Simulation summary

According to r2SCAN+rVV10, the reaction N-H* + SiH3(NiPr2) → N-SiH3* + HNiPr2 (first ligand exchange) on α-cristobalite SiO2(101) with 4.9 NH2 per nm² (1.63 nm² cell) (remark: the surface is metastable, as it has a lower form) has a vibrational zero-point contribution to the energy barrier from the adsorbed state of -0.07 eV, a ΔZPE‡ relative to the separated reactants of -0.07 eV, a zero-point energy correction to the adsorption energy before reaction of 0.01 eV and a ZPE correction to the reaction energy from separated reactants to separated products of 0.03 eV.